First-principles data

Si40O40N18C10H14 model of amorphous SiOCN with 11 at.% hydrogen, reaction Si-N + HF → Si-F + H-N of one molecule with one Si-N bond, a single 1.72 Å bond taken as typical, Si under attack has 2 Si–O and 2 Si–N bonds, leaving N bridges 3 Si with angles of 122° and 127° to the attacked bond by rev-vdW-DF2 on r²SCAN+rVV10 geometries (remark: not checked against measurements; the glass is a bond-switching model) → insertion energy of the intact molecule from the gas phase to a site beside the bond in the empty glass -0.34 eV
Si28B24N54C8H10 model of amorphous SiBCN with 8 at.% hydrogen, reaction B-N + NH3 → B-NH2 + H-N of one molecule with one B-N bond, at one representative 1.44 Å bond, attacked B coordinated to 2 N and 1 C, leaving N coordinated to 2 B and 1 Si at 98° and 129° to that bond by PBE0-D3(BJ) on r²SCAN+rVV10 geometries (remark: not checked against measurements; the glass is a bond-switching model; this glass's gap and easiest reactions may be those of defects) → insertion energy of the intact molecule from the gas phase to a site beside the bond in the empty glass -0.55 eV
SiO2 glass, reaction Si-O + HF → Si-F + H-O of one molecule with one Si-O bond, one site chosen for a low-lying TS, d(Si–O) = 1.62 Å, ∠Si–O–Si = 128°, 4 O on the attacked Si, 2 Si on the leaving O by r²SCAN+rVV10 (remark: not checked against measurements; a learned potential made the glass) → insertion energy of the intact molecule from the gas phase to a site beside the bond in the empty glass -0.43 eV
organosilicate glass (SiCOH) with one methyl group to three Si (modelled as Si30C10O55H30), reaction Si-O + HF → Si-F + H-O of one molecule with one Si-O bond, at one 1.61 Å bond picked as typical, with the attacked Si bonded to 4 O, and the leaving O to 2 Si at an angle of 132° to the bond by r²SCAN on r²SCAN+rVV10 geometries (remark: not checked against measurements; the glass is a bond-switching model) → insertion energy of the intact molecule from the gas phase to a site beside the bond in the empty glass -0.34 eV
amorphous HfSiO4, reaction Hf-O + NH3 → Hf-NH2 + H-O of one molecule with one Hf-O bond, at one 1.93 Å bond picked for a low transition state, with the attacked Hf bonded to 6 O, and the leaving O to 2 Hf at an angle of 144° to the bond by PBE0-D3(BJ) on r²SCAN+rVV10 geometries (remark: not checked against measurements; a learned potential made the glass; other bonds change too; the search is unsure in glasses with a metal) → insertion energy of the intact molecule from the gas phase to a site beside the bond in the empty glass -0.69 eV
non-crystalline SiC hydrogenated to 42 at.% H (cell formula Si40C44H60), reaction Si-H + HCl → Si-Cl + H2 of one molecule with one Si-H bond, for a single 1.48 Å bond judged typical, the attacked silicon binding hydrogen at 1.48 Å and three carbon atoms at 1.92, 1.93 and 2.03 Å, the leaving hydrogen binding 1 Si by PBE0-D3(BJ) on r²SCAN+rVV10 geometries (remark: not checked against measurements; the glass is a bond-switching model) → insertion energy of the intact molecule from the gas phase to a site beside the bond in the empty glass 0.17 eV
MgAl2O4 glass, reaction Mg-O + H2O → Mg-OH + H-O of one molecule with one Mg-O bond, one 2.27 Å bond, chosen for its low-lying saddle point, between the attacked Mg (bonded to 5 O) and the leaving O (bonded to 2 Al and 2 Mg, at 86°, 89° and 127° to the bond) by rev-vdW-DF2 on r²SCAN+rVV10 geometries (remark: not checked against measurements; a learned potential made the glass; other bonds change too; the search is unsure in glasses with a metal) → insertion energy of the intact molecule from the gas phase to a site beside the bond in the empty glass -0.31 eV
Si-rich a-SiN:H with 13 at.% H (Si52N56H16 model), reaction Si-N + HF → Si-F + H-N of one molecule with one Si-N bond, a single 1.71 Å bond taken as typical, Si under attack has 1 Si–H and 3 Si–N bonds, leaving N bridges 3 Si with angles of 115° and 118° to the attacked bond by rev-vdW-DF2 on r²SCAN+rVV10 geometries (remark: not checked against measurements; the glass is a bond-switching model) → insertion energy of the intact molecule from the gas phase to a site beside the bond in the empty glass -0.03 eV
OSG network (SiCOH) of composition Si32C16O48H32 whose bridging units are 25% CH2, reaction Si-C + H2O → Si-OH + H-C of one molecule with one Si-C bond, for one 1.86 Å Si–C bond selected for low transition-state energy, attacked Si coordinated by 3 O and 1 C, leaving C by 2 H and 2 Si, at 110°, 110° and 112° to the breaking bond by r²SCAN+rVV10 (remark: not checked against measurements; the glass is a bond-switching model) → insertion energy of the intact molecule from the gas phase to a site beside the bond in the empty glass -0.52 eV
porous OSG (SiCOH) network of composition Si27C18O45H54 with three Si atoms for every two methyl groups, reaction Si-CH3 + NH3 → Si-NH2 + CH4 of one molecule with one Si-CH3 bond, attack at the Si of one SiO3C1 unit, 1.83 Å bond taken as typical, leaving C attached to 3 H and 1 Si at 110°, 110° and 112° to this bond by PBE0-D3(BJ) on r²SCAN+rVV10 geometries (remark: not checked against measurements; the glass is a bond-switching model) → insertion energy of the intact molecule from the gas phase to a site beside the bond in the empty glass -0.34 eV
P-doped amorphous SiO2 (PSG) with eight Si atoms for every P atom (simulation cell Si32P4O74), reaction P=O + H2O → P(OH)-OH of one molecule with one P=O bond, at one 1.45 Å bond picked for a low transition state and for a low product, with the attacked P bonded to 4 O, and the double bond's O to 1 P by PBE0-D3(BJ) on r²SCAN+rVV10 geometries (remark: not checked against measurements; the glass is a bond-switching model) → insertion energy of the intact molecule from the gas phase to a site beside the bond in the empty glass -0.24 eV
Si2N2O glass, reaction Si-O + NH3 → Si-NH2 + H-O of one molecule with one Si-O bond, for one representative 1.61 Å Si–O bond, attacked Si coordinated by 3 O and 1 N, leaving O by 2 Si, Si–O–Si angle 122° by r²SCAN on r²SCAN+rVV10 geometries (remark: not checked against measurements; a learned potential made the glass; other bonds change too) → insertion energy of the intact molecule from the gas phase to a site beside the bond in the empty glass 0.48 eV
amorphous Si4O5N2, reaction Si-O + HF → Si-F + H-O of one molecule with one Si-O bond, at one 1.64 Å bond picked for a low transition state, with the attacked Si bonded to 3 O and 1 N, and the leaving O to 2 Si at an angle of 125° to the bond by r²SCAN+rVV10 (remark: not checked against measurements; a learned potential made the glass) → insertion energy of the intact molecule from the gas phase to a site beside the bond in the empty glass -0.34 eV
hydrogenated amorphous silicon carbonitride (SiCN:H) with 39% H (modelled as Si36N22C28H54), reaction Si-CH3 + HBr → Si-Br + CH4 of one molecule with one Si-CH3 bond, at one 1.87 Å bond picked for a low transition state, with the attacked Si bonded to 1 N and 3 C, and the leaving C to 3 H and 1 Si at angles of 111°, 111° and 112° to the bond by rev-vdW-DF2 on r²SCAN+rVV10 geometries (remark: not checked against measurements; the glass is a bond-switching model) → insertion energy of the intact molecule from the gas phase to a site beside the bond in the empty glass -0.25 eV
organosilicate glass (SiCOH) with one methyl group to each Si (modelled as Si22C22O33H66), reaction Si-CH3 + H2O → Si-OH + CH4 of one molecule with one Si-CH3 bond, at one 1.83 Å bond picked for a low product, with the attacked Si bonded to 3 O and 1 C, and the leaving C to 3 H and 1 Si at angles of 108°, 111° and 113° to the bond by r²SCAN+rVV10 (remark: not checked against measurements; the glass is a bond-switching model) → insertion energy of the intact molecule from the gas phase to a site beside the bond in the empty glass -0.14 eV
a-SiCN:H with 21 at.% H (modeled as Si46N32C26H28), reaction Si-C + H2O → Si-OH + H-C of one molecule with one Si-C bond, for one 1.92 Å Si–C bond selected for low transition-state energy, attacked Si coordinated by 2 N and 2 C, leaving C by 1 H and 3 Si, at 84°, 111° and 113° to the breaking bond by r²SCAN+rVV10 (remark: not checked against measurements; the glass is a bond-switching model; this glass's gap and easiest reactions may be those of defects; counted from a lower form of the glass) → insertion energy of the intact molecule from the gas phase to a site beside the bond in the empty glass -0.03 eV
Ga2O3 glass, reaction Ga-O + H2O → Ga-OH + H-O of one molecule with one Ga-O bond, attack at the Ga of one GaO4 unit, 1.79 Å bond picked for low final-state energy, leaving O shared by 2 Ga with a bridging angle of 103° by r²SCAN+rVV10 (remark: not checked against measurements; a learned potential made the glass; other bonds change too; the search is unsure in glasses with a metal) → insertion energy of the intact molecule from the gas phase to a site beside the bond in the empty glass -1.02 eV
amorphous InGaZnO4, reaction Ga-O + H2 → Ga-H + H-O of one molecule with one Ga-O bond, at one 2.01 Å bond picked as typical, with the attacked Ga bonded to 5 O, and the leaving O to 2 Ga and 2 Zn at angles of 89°, 106° and 126° to the bond by rev-vdW-DF2 on r²SCAN+rVV10 geometries (remark: not checked against measurements; a learned potential made the glass; other bonds change too; the search is unsure in glasses with a metal) → insertion energy of the intact molecule from the gas phase to a site beside the bond in the empty glass 1.86 eV
hydrogenated amorphous silicon, with 10% H (modelled as H12Si108), reaction Si-Si + H2 → Si-H + H-Si of one molecule with one Si-Si bond, at one 2.33 Å bond picked as typical, with the attacked Si bonded to 4 Si, and the leaving Si to 4 Si at angles of 89°, 111° and 134° to the bond by rev-vdW-DF2 on r²SCAN+rVV10 geometries (remark: not checked against measurements; a learned potential made the glass; some cells of the glass have a lower form) → insertion energy of the intact molecule from the gas phase to a site beside the bond in the empty glass -0.16 eV
non-crystalline SiO2 with 1 mol of OH per 6 mol of Si (simulation cell Si36O75H6), reaction Si-OH + HF → Si-F + H2O of one molecule with one Si-OH bond, for a representative 1.61 Å bond between the Si under attack (bound to 4 O) and the leaving-group O (bound to 1 H and 1 Si, bond angle 119°) by r²SCAN on r²SCAN+rVV10 geometries (remark: not checked against measurements; the glass is a bond-switching model) → insertion energy of the intact molecule from the gas phase to a site beside the bond in the empty glass -0.31 eV
fluorosilicate glass (SiOF) with 7% F (modelled as Si36F8O68), reaction Si-F + NH3 → Si-NH2 + HF of one molecule with one Si-F bond, at one 1.58 Å bond picked as typical, with the attacked Si bonded to F at 1.58, O at 1.60, O at 1.62 and O at 1.62 Å, and the leaving F to 1 Si by r²SCAN on r²SCAN+rVV10 geometries (remark: not checked against measurements; the glass is a bond-switching model) → insertion energy of the intact molecule from the gas phase to a site beside the bond in the empty glass -0.24 eV
amorphous Si28B6P4O75 (BPSG, 3 B : 2 P : 14 Si), reaction P-O + H2O → P-OH + H-O of one molecule with one P-O bond, P–O scission at a site chosen as representative, 1.56 Å bond, target P bound to 4 O, leaving-group O shared by 1 P and 1 Si with a bridging angle of 147° by PBE0-D3(BJ) on r²SCAN+rVV10 geometries (remark: not checked against measurements; the glass is a bond-switching model; other bonds change too) → insertion energy of the intact molecule from the gas phase to a site beside the bond in the empty glass -0.65 eV
ZrSiO4 glass, reaction Si-O + H2O → Si-OH + H-O of one molecule with one Si-O bond, scission of one typical 1.67 Å bond, first shell of attacked Si: 4 O, of departing O: 1 Si + 2 Zr, O-centered angles involving this bond 126° and 129° by PBE0-D3(BJ) on r²SCAN+rVV10 geometries (remark: not checked against measurements; a learned potential made the glass; other bonds change too; the search is unsure in glasses with a metal) → insertion energy of the intact molecule from the gas phase to a site beside the bond in the empty glass -1.12 eV
Na2Si2O5 glass, reaction Na-O + H2O → Na-OH + H-O of one molecule with one Na-O bond, one 2.48 Å bond, chosen for its low-lying saddle point, between the attacked Na (bonded to 4 O) and the leaving O (bonded to 1 Si and 3 Na, at 96°, 120° and 121° to the bond) by PBE0-D3(BJ) on r²SCAN+rVV10 geometries (remark: not checked against measurements; a learned potential made the glass; other bonds change too; the search is unsure in glasses with a metal; includes a lasting rearrangement of the glass) → insertion energy of the intact molecule from the gas phase to a site beside the bond in the empty glass -1.17 eV
Al2SiO5 glass, reaction Al-O + H2O → Al-OH + H-O of one molecule with one Al-O bond, for cleavage of one 1.92 Å bond selected for a low transition-state energy, where the attacked Al has 5 O neighbors and the departing O has 3 Al neighbors, with angles of 124° and 127° to the bond at that O by r²SCAN on r²SCAN+rVV10 geometries (remark: not checked against measurements; a learned potential made the glass; the search is unsure in glasses with a metal) → insertion energy of the intact molecule from the gas phase to a site beside the bond in the empty glass -1.52 eV
TiSi2O6 glass, reaction Ti-O + H2O → Ti-OH + H-O of one molecule with one Ti-O bond, one site chosen for a low-lying TS, d(Ti–O) = 1.75 Å, ∠Ti–O–Ti = 99°, 4 O on the attacked Ti, 2 Ti on the leaving O by rev-vdW-DF2 on r²SCAN+rVV10 geometries (remark: not checked against measurements; a learned potential made the glass; other bonds change too; the search is unsure in glasses with a metal; counted from a lower form of the glass) → insertion energy of the intact molecule from the gas phase to a site beside the bond in the empty glass -1.20 eV
Hf2Si2O5N2 glass, reaction Si-O + HF → Si-F + H-O of one molecule with one Si-O bond, at one representative 1.68 Å bond, attacked Si coordinated to 2 O and 2 N, leaving O coordinated to 1 Si and 2 Hf at 92° and 127° to that bond by rev-vdW-DF2 on r²SCAN+rVV10 geometries (remark: not checked against measurements; a learned potential made the glass; the search is unsure in glasses with a metal) → insertion energy of the intact molecule from the gas phase to a site beside the bond in the empty glass -0.21 eV
Al2O3 glass, reaction Al-O + H2O → Al-OH + H-O of one molecule with one Al-O bond, single typical site: bond length 1.78 Å, Al under attack with 5 O neighbors, departing O with 3 Al neighbors and angles to the bond of 129° and 136° by PBE0-D3(BJ) on r²SCAN+rVV10 geometries (remark: not checked against measurements; a learned potential made the glass; other bonds change too; the search is unsure in glasses with a metal) → insertion energy of the intact molecule from the gas phase to a site beside the bond in the empty glass 0.16 eV
Y2Si2O7 glass, reaction Si-O + H2O → Si-OH + H-O of one molecule with one Si-O bond, one scissile bond (1.62 Å, chosen for a low TS), attacked Si center bound to 4 O, leaving-group O to 1 Si and 2 Y at 94° and 126° to the scissile bond by rev-vdW-DF2 on r²SCAN+rVV10 geometries (remark: not checked against measurements; a learned potential made the glass; other bonds change too; the search is unsure in glasses with a metal) → insertion energy of the intact molecule from the gas phase to a site beside the bond in the empty glass -0.91 eV
La2Si2O7 glass, reaction Si-O + H2O → Si-OH + H-O of one molecule with one Si-O bond, scission of one typical 1.64 Å bond, first shell of attacked Si: 4 O, of departing O: 1 Si + 2 La, O-centered angles involving this bond 95° and 118° by rev-vdW-DF2 on r²SCAN+rVV10 geometries (remark: not checked against measurements; a learned potential made the glass; other bonds change too; the search is unsure in glasses with a metal) → insertion energy of the intact molecule from the gas phase to a site beside the bond in the empty glass -0.16 eV